At the derived from strained cells' stresses (r2SCAN+rVV10) level, Na2AuBi (No. 63) (temperature: 600, carriers: electrons, doping: 19) shows a longitudinal elastic wave velocity vl of 2.5 km s⁻¹.
At the derived from strained cells' stresses (r2SCAN+rVV10) level, HfGeTe4 (No. 36) (temperature: 600, bands: hse06, carriers: holes, doping: 19) shows a longitudinal elastic wave velocity vl of 2.8 km s⁻¹.
According to derived from strained cells' stresses (r2SCAN+rVV10), Bi2GeTe4 (No. 166) (temperature: 600, bands: hse06, carriers: holes, doping: 19) has a longitudinal elastic wave velocity vl of 2.9 km s⁻¹.